DFT results

With r2SCAN meta-GGA, we obtain for the argon interstitial in AlTi in P4/mmm, no. 123 (ground-state configuration, 1 Al and 4 Ti around Ar, matrix Al forced out of lattice positions) (remark: run without spin, though r2SCAN would give the crystal moments) a closest Ar-Al contact of 2.25 Å, a closest Ar-Ti contact of 2.36 Å and a d(Ar–V_Al) with the vacancy at the nearest ideal Al site of 1.20 Å.
With r2SCAN meta-GGA, we obtain for the argon interstitial in Al in Fm-3m, no. 225 (ground-state configuration, Ar kicks out Al and occupies its site, 15 Al neighbours, host Al off lattice sites) a closest Ar-Al contact of 2.99 Å and a d(Ar–V_Al) with the vacancy at the nearest ideal Al site of 0.09 Å.